DFT-PBEsol gives Fe_Al in hexagonal AlWNb2C2 (P63mc) (1 in 8) a mean density of states in a window of roughly ±0.4 eV centred on E_F of 0.382 states/eV per atom, a spin polarization around the Fermi energy of -11.26 %, a net magnetic moment of the simulation cell (spin only) of 2.652 μB and a maximum atom-resolved spin moment of 2.675 μB.
r2SCAN+D3(BJ)-ATM predicts that Pt_Se^{0} (site 3 of 4) in trigonal ordered PtSSe0.8Te0.2 (P3m1) (45-atom cell) has a mean density of states in a window of roughly ±0.4 eV centred on E_F of 0.182 states/eV per atom.
DFT-r2SCAN gives Br_O (site 1 of 4) in orthorhombic ZnK2Si2O6 (C2221) (1 in 24) a theoretical maximum gap around the Fermi energy of 4.287 eV and a theoretical E_gap (HOMO-LUMO) of 0.000 eV.
DFT-r2SCAN predicts that H_i^{0} in orthorhombic TiCs2P2 (Ibam) (30-atom cell) has a maximum host-atom displacement of 0.136 angstrom.
DFT-r2SCAN predicts that the (010) surface of Sc5HfN6 (C2/m) (14.2 Å film) has a mean nearest-neighbour (NN) spacing of 2.173 angstrom, a film thickness measured between the outermost atomic centers of 12.49 angstrom and a shortest interatomic distance of 2.104 angstrom.
EAM (force field) predicts that MoW2Pt6Cu3 (Cmmm) has a B_0 of 190 GPa.
WC predicts that a tetragonal SnInAu2Ba(110) slab (P4/nmm) (4.9 Å film) has a mean density of states in a window of roughly ±0.2 eV centred on E_F of 0.628 states/eV per atom.
r2SCAN+D3(BJ) predicts that V_At^{0} (1-fold site) in triclinic HfAt4 (P-1) (30-atom cell, Hf-rich) has a ΔE_f of 1.05 eV.
r2SCAN+D3(BJ) predicts that C_N (site 4 of 4) in rhombohedral ordered Ga0.75Al0.25N (R3m) (1 in 16) has a net magnetic moment of the simulation cell (spin only) of 0.919 μB and a maximum atom-resolved spin moment of 0.361 μB.
MS0 predicts that Cr_B in cubic silver tetracyanoborate (AgBC4N4) (P-43m) (1 in 4) (remark: doubtful: it includes the strain energy of another functional's geometry) has an energy of substitution of 3.48 eV.
DFT-r2SCAN gives rhombohedral AlAu4Mg2Sr (R-3m) an atomic volume of 20.7 Å³/atom.
TM predicts that a L21 AlFe2Ti(110) slab (8.1 Å film) (remark: doubtful: it includes the strain energy of another functional's geometry) has a surface energy of 2.94 J/m2.